compound	system	method	remark	result
clean Si(111)-2×2 with adatoms	band of the Si-Cl stretch of Cl bonded to Si (2 modes per cell) at the reacting site after the step SiH2Cl2(g) → SiH2Cl* + Cl* (at an adatom and the nearest rest atom (bare Si and bare Si)), 1.5 nm² cell	DFT (PBEsol)	the product may have lower forms	mean bond length ⟨r⟩ of the stretching bonds 2.077 angstrom
OH/H-terminated Ge(100)-(2×1) (one of each per dimer, all OH on the same side of the dimer row)	band of the antisymmetric C-H stretch of CH3 bonded to N (the higher in wavenumber of 2 such; 3 modes per cell) at the reacting site after the step O-H* + Hf(NMe2)4 → O-Hf(NMe2)3* + HNMe2, supercell cross-section 1.3 nm²	r2SCAN+rVV10	the product may have lower forms	mean bond length ⟨r⟩ of the stretching bonds 1.094 angstrom; Cartesian harmonic force constant k coupling the two atoms along their bond 29.6 eV/Å²
alpha-cristobalite SiO2 (101) surface carrying 4.9 × 10¹⁴ single silanols/cm²	band of the O-H stretch of hydrogen-bonded OH bonded to Si (one mode per cell) at the reacting site after the step Hf-O-H* + ZrCl4 → Hf-O-ZrCl3* + HCl (earlier: HfCl4 binds at O-H and loses Cl as HCl, then H2O replaces the grafted group's Cl with OH, releasing HCl (three times)), supercell cross-section 1.6 nm²	r2SCAN+rVV10	the product may have lower forms	mean bond length ⟨r⟩ of the stretching bonds 0.974 angstrom; Cartesian harmonic force constant k coupling the two atoms along their bond 43.6 eV/Å²; H···O hydrogen bond distance 1.88 angstrom
clean β-Si3N4(0001) surface	band of the N-C stretch of CH3 bonded to N (mixed with the rock of CH3 bonded to C; the higher in wavenumber of 2 such; one mode per cell) at the reacting site after the step Hf(NEtMe)4 → Hf(NEtMe)3* + NEtMe*, supercell cross-section 1.5 nm²	r2SCAN+rVV10	the product may have lower forms	mean bond length ⟨r⟩ of the stretching bonds 1.455 angstrom; Cartesian harmonic force constant k coupling the two atoms along their bond 20.1 eV/Å²; assigned motion's contribution to the vibrational band 18 %
amorphous Al2O3 with 7.2 OH/nm²	band of the symmetric C-H stretch of CH3 bonded to Si (3 modes per cell) at the reacting site after the step O-H* + SiMe3(NMe2) → O-SiMe3* + HNMe2, supercell cross-section 1.1 nm²	rev-vdW-DF2	one small patch, and a learned potential made the glass; the product may have lower forms	mean bond length ⟨r⟩ of the stretching bonds 1.104 angstrom
H-terminated diamond(111) (one H per surface C atom)	band of the antisymmetric Hf-Cl stretch of Cl bonded to Hf (2 modes per cell) at the reacting site after the step C-H* + HfCl4 → C-HfCl3* + HCl, supercell cross-section 0.9 nm²	rev-vdW-DF2	the product may have lower forms	mean bond length ⟨r⟩ of the stretching bonds 2.330 angstrom
bare Ru(0001)	band of the symmetric Ru-O stretch of O bonded to C and three Ru (mixed with the skeletal bend at Ru bonded to O and 9 Ru; motion of the slab's own bonds; one mode per cell) at the reacting site before the step OMe* + H* → MeOH (earlier: MeOH dissociates at a bond to H), 1.0 nm² cell	DFT (PBEsol)	-	mean bond length ⟨r⟩ of the stretching bonds 2.130 angstrom
m-HfO2(-111) surface without adsorbates	band of the antisymmetric C-H stretch of CH3 bonded to N (the lower in wavenumber of 2 such; one mode per cell) at the reacting site after the step SiMe3(NMe2) → SiMe3* + NMe2*, supercell cross-section 1.3 nm²	r2SCAN+rVV10	the product may have lower forms	mean bond length ⟨r⟩ of the stretching bonds 1.099 angstrom; Cartesian harmonic force constant k coupling the two atoms along their bond 27.9 eV/Å²
(10-10) surface of AlN with one OH group bonded to each outermost aluminum and one hydrogen atom to each outermost nitrogen	band of the Al-O stretch of OH bonded to Al (one mode per cell), supercell cross-section 0.9 nm²	r2SCAN+rVV10	-	mean bond length ⟨r⟩ of the stretching bonds 1.736 angstrom; Cartesian harmonic force constant k coupling the two atoms along their bond 19.2 eV/Å²; assigned motion's contribution to the vibrational band 68 %
Si0.5Ge0.5(100)-(2×1) with the single dangling bond of every dimer atom passivated by H	band of the antisymmetric N-C stretch of CH3 bonded to N (mixed with the skeletal bend at Hf bonded to three N and Si; rock of CH3 bonded to N; 3 modes per cell) at the reacting site after the step Si-H* + Hf(NMe2)4 → Si-Hf(NMe2)3* + HNMe2, supercell cross-section 1.2 nm²	rev-vdW-DF2	one random arrangement of the alloy; the product may have lower forms	mean bond length ⟨r⟩ of the stretching bonds 1.452 angstrom
bare Al(111) surface	band of the antisymmetric Hf-Cl stretch of Cl bonded to Hf (2 modes per cell) at the reacting site after the step HfCl4 → HfCl3* + Cl*, supercell cross-section 1.1 nm²	r2SCAN+rVV10	the product may have lower forms	mean bond length ⟨r⟩ of the stretching bonds 2.332 angstrom; Cartesian harmonic force constant k coupling the two atoms along their bond 13.0 eV/Å²